Computed values

crystal, space group, theory, result
Rb2LiAlF6, "Fm-3m, #225", GGA-PBEsol, static dielectric constant ε_0 10.8
Al2BiSbTe4, "P2/m, #10", r²SCAN, cell volume per atom 28.4 Å³ per atom